{"compound": "V3MoO6", "space_group": "C2", "method": "hybrid DFT (HSE06)", "E_form [eV atom⁻¹]": -2.49}
{"compound": "tetragonal Ge2 Lu1 Mn2", "space_group": "I4/mmm, No. 139", "method": "DFT (r2SCAN)", "E_form [eV atom⁻¹]": -0.50}